Computed values

| Crystal | Space group | System | Functional | Remark | Quadrupole coupling eQVzz/h of ²⁷Al [MHz] | Net spin on the atom (in its Voronoi cell) [electrons] |
|---|---|---|---|---|---|---|
| alpha-aluminium oxide | R-3c, no. 167 | complex formed by H in an interstitial position and a substitutional F impurity at the O site, charge -1, spin 1/2, about C1 symmetry, nucleus: Al with 5 O at 1.85 to 2.13 Å, with the most spin | r2SCAN on HSE06 geometries | this charge is never the stable one | -11.2 | 0.288 |
| wurtzite AlN | P63mc | vacancy of Al next to a vacancy of N, charge +1, spin 1/2, about C1 symmetry, nucleus: Al with 4 N at 1.87 to 1.90 Å, 1.87 Å from the atom with the most spin | DD-PBE0 on HSE06 geometries | - | 3.87 | -0.001 |